[MACE-MPA-0 (machine-learned potential)] tetragonal Ti₂CuRu (P4/mmm, #123): ΔHf = -0.4 eV/atom
[WC] monoclinic NaN₃: ΔHf = -0.1 eV/atom [lab value: NaN3 (R-3m): formation enthalpy 21.7 kJ/mol, or 0.0562 eV/atom (298.15 K)]
[LDA] LuNbO4 (I41/amd): ΔHf = -3.4 eV/atom
[revPBE+D3(BJ)] beta-cristobalite SiO2 (I-42d): ΔHf = -2.7 eV/atom [lab value: SiO2 (phase not stated): formation enthalpy -908.3 kJ/mol, or -3.138 eV/atom (298 K)]
[PET-OMAD-S (machine-learned potential)] LaB6 (Pm-3m): ΔHf = -0.4 eV/atom [lab value: formation enthalpy -400 kJ/mol (cubic hexaboride)]
[LDA] cubic CoVSi (F4̄3m, #216): ΔHf = -0.7 eV/atom
[PET-OMAD-S (machine-learned potential)] tetragonal Ti₄CN₃ (P4/mmm, #123): ΔHf = -1.7 eV/atom
[r2SCAN] trigonal SnPtAuIn (P3m1, #156): ΔHf = -0.4 eV/atom